First-principles data

Compound  System  Method  d(Au–O_ligand) [Å]  Shortest Au–OH2 bond length [Å]  Length of the longest gold–water bond [Å]
dication [Au(NO3)(H2O)3]²⁺ in water  square planar, singlet, ligand bound by 1 O; ligand, in any protonation state: nitrate  B3LYP-D4/C-PCM with no outer waters  1.979  2.019  2.041